{"formula": "trigonal Hf2VCN2", "sg": "No. 156", "xc": "PBE", "formation energy per atom [eV per atom]": -1.3}
{"formula": "tetragonal ScInO3", "sg": "No. 140", "xc": "PBE", "remark": "doubtful: it includes the strain energy of another functional's geometry", "formation energy per atom [eV per atom]": -1.9}
{"formula": "cubic NbP", "sg": "No. 225", "xc": "PBE", "formation energy per atom [eV per atom]": -0.6}
{"formula": "orthorhombic SrTaNb2O6", "sg": "No. 38", "xc": "SevenNet-l3i5 (machine-learned potential)", "formation energy per atom [eV per atom]": -2.2}
{"formula": "trigonal InGa3Te2Se2", "sg": "No. 156", "xc": "vdW-DF-cx", "formation energy per atom [eV per atom]": -0.4}
{"formula": "monoclinic Hf2ZrMoN4", "sg": "No. 10", "xc": "PET-OMat-S (machine-learned potential)", "formation energy per atom [eV per atom]": -1.4}
{"formula": "tetragonal InGa4P5", "sg": "No. 82", "xc": "r2SCAN", "formation energy per atom [eV per atom]": -0.5}
{"formula": "trigonal CoAgNi", "sg": "No. 156", "xc": "revPBE", "remark": "doubtful: it includes the strain energy of another functional's geometry", "formation energy per atom [eV per atom]": 0.3}
{"formula": "rhombohedral BiGaO3", "sg": "No. 148", "xc": "PBEsol", "formation energy per atom [eV per atom]": -1.6}
{"formula": "monoclinic Al3P2As", "sg": "No. 8", "xc": "PET-OMat-S (machine-learned potential)", "formation energy per atom [eV per atom]": -0.6}
{"formula": "trigonal Hf3Zr3C4", "sg": "No. 156", "xc": "MACE-MPA-0 (machine-learned potential)", "formation energy per atom [eV per atom]": -0.8}
{"formula": "orthorhombic CaZnO2", "sg": "No. 65", "xc": "r2SCAN", "formation energy per atom [eV per atom]": -2.3}